Simulation summary

HSE predicts that a Si dangling bond (backed by two Ge and one O) with added S near the interface of HfO2/SiO2 on Si0.75Ge0.25(001) strained to Si (0.4 Å into Si0.75Ge0.25 from interface 4, bottom Si0.75Ge0.25 (001) face / SiO2) (remark: one site in one model; shallow levels aren't counted; a lower structure may be missing) has a thermodynamically stable charge state for EF at the Si0.75Ge0.25 valence band maximum of 0.00 e and a thermodynamically stable charge state at EF = E_CBM in Si0.75Ge0.25 of -1 e. PBEsol ΔSCF on r²SCAN+rVV10 geometries gives a C atom (in CF2; bonded to 2 F, and to Ta of the surface) of reacted CF4 (split into CF2 (on Ta) and 2 × F (on Ta)) on adsorbate-free cubic-phase TaN(100) with structural distortion (adsorbate coverage of 0.65 per nm²) (remark: its lab check passed, but had no case like this; the thin slab distorts; the surface is metastable, as it has a lower form; the slab is probably too thin, so it may be 0.4 eV off; other products may be lower) a C 1s core-level binding energy relative to EF (calibrated against one experimental peak) of 286.28 eV. ωB97M-V/SMD//B3LYP-D4 gives the aqueous cleavage of the Ga-O bond of Ga(OH)2(H2O)-OSn(OH)3 (a cluster model of an oxide of In, Ga, Zn or Sn, such as IGZO or ITO) by HF2⁻ (3 added explicit waters, c(etchant) = 1 mol/L, via initial addition of the new group to the metal) (remark: this method missed its lab check; the metal has fewer neighbors than in many solids, so may react far more easily than its film; the metal may hold too few waters; ωB97M-V's barriers on metals are below measured ones; forms with a further bridge, which can be much lower, were left out) a largest free energy barrier at 25 °C measured from the reactants or any preceding minimum of 19.4 kJ mol⁻¹ and a log10 of the per-bond transition state theory rate in s⁻¹ at 25 °C in 1 M etchant of 9.4. HSE gives a N–B defect pair (NC–BC) in cubic diamond (C) (lowest-energy structure taken separately for each charge) a formation energy relative to the unstrained crystal at -1.5% hydrostatic volume strain, defect charge 0 of 46 meV, a formation energy relative to the unstrained crystal at +1.5% hydrostatic volume strain, defect charge 0 of -46 meV, a strain-induced change in formation energy of the defect in charge state 0, most favourable orientation, (001) biaxial strain of -2% of 102 meV, a strain-induced change in formation energy of the defect in charge state 0, most favourable orientation, (001) biaxial strain of +2% of -114 meV, a formation enthalpy change of the defect in charge state 0 with uniaxial loading along [110] to -1% strain, preferred orientation of 24 meV and a formation enthalpy change of the defect in charge state 0 with uniaxial loading along [110] to +1% strain, preferred orientation of -29 meV. PBE0-D3(BJ)//ωB97X-D3(BJ) predicts that the gas-phase dissociative ionization e⁻ + TeEtF → TeF⁺ + C2H5 + 2 e⁻ (remark: not checked against measurements) has a thermochemical threshold at 0 K of 11.36 eV. r²SCAN predicts that an In atom (bonded to 6 O; 2.95 Å from the defect) at interstitial H (charge -1; as a hydroxyl; nearest metals Zn at 2.3 Å, Ga at 2.4 Å, Zn at 2.9 Å, In at 2.9 Å and Ga at 3.0 Å) in amorphous In-Ga-Zn oxide (In:Ga:Zn = 1:2:1) (remark: not checked against measurements; a learned potential made the glass; metals trap two of the electrons, and in HSE06 such forms are almost never as stable as charge +1; includes a lasting rearrangement of the glass; without the cell's charged background, about 0.2 eV higher per unit of positive charge; with the core hole its sign may differ) has an In 1s binding energy shift without final-state effects, relative to the In average in the defect-free film of -0.01 eV and a defect-induced initial-state shift in the In 1s binding energy of the same atom of 0.07 eV. transition-state theory on RPBE//r²SCAN+rVV10 gives the reaction Si-H* + GaMe3 → Si-GaMe2* + CH4 (ligand exchange on a hydrogen-ended surface) on Si(100)-(2×1), with one H on each dimer atom (1.18 nm² cell) (remark: not checked against measurements) a log10 of the rate in s⁻¹ per unoccupied site for gas-phase reactant at 1 Torr crossing the barrier at 100 °C of -20.0, a log10 of the rate in s⁻¹ per unoccupied site for gas-phase reactant at 1 Torr crossing the barrier at 200 °C of -15.7, a log10 of the rate in s⁻¹ per unoccupied site for gas-phase reactant at 1 Torr crossing the barrier at 300 °C of -12.9 and a log10 of the rate in s⁻¹ per unoccupied site for gas-phase reactant at 1 Torr crossing the barrier at 400 °C of -10.9. ωB97M-V without VV10//ωB97X-D3(BJ) gives gaseous Mo(O)Et (name: ethyloxomolybdenum) (remark: not checked against measurements) a mean static electronic polarizability volume α′ of 11.5 Å3. transition-state theory on optB88-vdW//r²SCAN+rVV10 predicts that the reaction HfCl4 → HfCl3* + Cl* at a full inhibitor layer of butylphosphonic acid (bound by BuPO3H2 → PC4H10O3* + ½ H2; 5.4 per nm²) on pristine W(110) (at a gas pressure of 10 Pa, in a 1.48 nm² simulation cell) (remark: not checked against measurements; from a constrained structure, not a true saddle; includes a rearrangement of the surface; the inhibitors move aside, over an unknown barrier; the top may be a constrained point on the way into the layer; with estimated vibrations) has a log10(k_rev/s⁻¹) at 250 °C of -2.5. scalar-relativistic Hartree-Fock gives an isolated pair of neutral Mn and In atoms (lowest electronic state found, head-on collision, by centre-of-mass energy) (remark: not checked against measurements) a minimum internuclear distance at a collision energy of 1 eV of 2.378 Å, a minimum internuclear distance at a collision energy of 3 eV of 2.082 Å, a minimum internuclear distance at a collision energy of 10 eV of 1.737 Å, a minimum internuclear distance at a collision energy of 30 eV of 1.431 Å, a minimum internuclear distance at a collision energy of 100 eV of 1.119 Å and a minimum internuclear distance at a collision energy of 300 eV of 0.845 Å. GGA-PBEsol predicts that rutile TiO2–ZrO2 with (001) superlattice ordering (5 and 1 cation planes in turn, stress-free, space group Cmcm, the ideal rutile cell's axes a ≤ b, single domain at 0 K and fixed strain) (remark: the same calculation in r2SCAN+rVV10 missed its lab check; the rutile cell can't hold a distortion that may lower it; a very soft mode makes the permittivity uncertain normal to the layers; functionals disagree over twofold along one direction; undoped rutile TiO2 comes out much too soft) has a lowest principal static k-value of 55.5, an intermediate principal static relative permittivity of 165 and a largest principal component of the total (electronic + ionic) static dielectric tensor of 1590. HSE gives a H–H defect pair (H_i–H_i) in HfO4Zr (Pc) (polar orthorhombic phase, Hf and Zr in alternate (001) planes, charge -1, spin 1/2, about C1 symmetry, nucleus: Zr with 7 O at 2.06 to 2.33 Å and 1 H at 2.22 Å, 3.71 Å from the atom with the most spin) (remark: this charge is never the stable one) a Voronoi spin population of the atom of 0.150 electrons, a local s-channel spin population (PAW-sphere projection) of 0.016 electrons, a p-orbital spin population in the atom's PAW sphere of 0.001 electrons, an atomic d spin population ρd (PAW sphere) of 0.125 electrons and a f component of the site's PAW-sphere spin magnetisation of 0.001 electrons. r²SCAN+rVV10 predicts that the reaction NH3 → NH2* + H* on bare Mo(110) (1.12 nm² cell) has a Bader charge on the reacting Mo atom in the transition state of 0.09 e, a Bader charge on the reacting N atom in the transition state of -1.20 e and a Bader charge on the reacting H atom in the transition state of 0.05 e. r²SCAN ΔSCF on HSE06+D3(BJ) geometries predicts that an O atom (bonded to 3 Hf at 2.15 to 2.31 Å; 0.0 Å from the defect's centre; 2.0 Å into the amorphous HfO2 from the interface) at an O dangling bond (backed by three Hf) (charge -1; 2.0 Å into the amorphous HfO2 from the interface) in a stack of a-HfO2/1L-WS2 heterostructure (remark: atoms' shifts narrowly missed their lab check; one small model of the interface) has an O 1s chemical shift from the average binding energy in the bulk-like region of the amorphous HfO2 in the absence of the defect of -0.67 eV. ωB97M-V/SMD//B3LYP-D4 with no outer waters predicts that aqueous [Ru(C2H8N2)(OH)(H2O)3]²⁺ (octahedral, doublet, ligand bound by 2 amine N; ligand, in any protonation state: ethylenediamine) has a HOMO eigenvalue of -9.401 eV, a LUMO level (possibly a diffuse orbital) of -0.537 eV, a Gibbs energy of solvation in a continuum solvent of -890.5 kJ mol⁻¹ and a dipole moment relative to the centre of mass of 6.98 D. rev-vdW-DF2 gives the reaction Ti(N(CH3)2)Cl2* → TiCl2* + N(CH3)2* on Si-terminated C54-TiSi2(111) a Ti–N distance in the transition state, breaking bond of 2.78 Å, a modulus of the imaginary harmonic frequency of the transition structure on a rigid slab of 27 cm⁻¹, a transition-state net Bader charge of the adsorbate of -0.52 e and a zero-point energy correction to the forward activation energy of -0.02 eV. PBE0-D3(BJ) predicts that the gas-phase reaction Ti(NMe2)4 + HF → TiF(NMe2)3 + HNMe2 (remark: not checked against measurements) has a ΔH_rxn at 298 K of -108.1 kJ mol⁻¹ and a ΔrS(298 K, 1 bar) of 28 J/(mol K). B2GP-PLYP-D3(BJ)//ωB97X-D3(BJ) gives the gas-phase dissociation TiCl3(OMe) → TiCl3 + OCH3 (remark: not checked against measurements) a bond dissociation energy (BDE) at 0 K of 4.29 eV. transition-state theory on r²SCAN+rVV10 predicts that the etch step (*N)2SiF2 + H(g) → (*N)SiHF2 + *N• (H• breaking the Si-N back bond, from the Si side; once the site has reacted with 1 HF; the site also has a dative bond to *NH2) on β-Si3N4(0001) with 6.0 × 10^14 cm⁻² NH2 and 6.0 × 10^14 cm⁻² NH (surface area of 1.50 nm² per cell) (remark: this method missed its lab check on barriers; a lower path may exist; semilocal DFT tends to lower or remove radicals' barriers) has a base-10 logarithm of the forward rate per unoccupied site in s⁻¹, from the gas at 1 Torr, 25 °C of -2.4, a base-10 logarithm of the forward rate per unoccupied site in s⁻¹, from the gas at 1 Torr, 250 °C of 0.6 and a base-10 logarithm of the forward rate per unoccupied site in s⁻¹, from the gas at 1 Torr, 600 °C of 2.2. r²SCAN+rVV10 predicts that perovskite SrTiO3 with 1 C for Ti in 4 formula units (stress-free, space group P1, pseudocubic axes a ≤ b ≤ c) (remark: not checked against measurements; omits the quantum motion that keeps real SrTiO3 non-polar; includes local shifts around the defects) has an average Ti polar off-centering along a of 0.103 Å, an average b-axis polar displacement of titanium atoms of 0.138 Å and an avg. Ti polar shift ∥ c of 0.063 Å. r²SCAN+rVV10 gives C2H6 on Ru(0001) precovered with 0.25 ML O in hcp sites, (2×2) cell (intact molecule, surface coverage 0.99 nm^-2) (remark: not checked against measurements) an adsorption energy E_ads (negative = exothermic) of -0.53 eV. LAK on r²SCAN geometries predicts that an O atom (bonded to 3 Ga; 2.23 Å from the defect) at an O vacancy holding one H (charge -1; as H on metal; the missing O was bonded to 3 Ga; nearest metals Ga at 1.5 Å, Ga at 1.6 Å, Ga at 2.1 Å, Ga at 2.7 Å and Ga at 3.4 Å) in amorphous mixed oxide of indium, gallium and zinc in the atomic proportions 1:4:1 (remark: such values missed their lab check; a learned potential made the glass; metals trap two of the electrons, and in HSE06 such forms are almost never as stable as charge +1) has an electric quadrupole coupling constant C_Q of the O-17 nucleus of 4.89 MHz. LAK on r²SCAN geometries predicts that an O atom (bonded to 1 In and 3 Zn; 3.61 Å from the defect) at an O vacancy (charge 0; the missing O was bonded to 4 In; nearest metals In at 1.9 Å, In at 2.1 Å, In at 2.2 Å, In at 2.4 Å and Zn at 3.5 Å) in amorphous In-Zn oxide (In:Zn = 1:1) (remark: such values missed their lab check; a learned potential made the glass; it may ionize in a larger cell; the sign means little, as η is near 1) has an electric quadrupole coupling constant C_Q of the O-17 nucleus of -3.03 MHz. ωB97X-D3(BJ) predicts that gaseous Ru(CO)⁻ (doublet, anion of: carbonylruthenium) has a ZPE of 0.202 eV.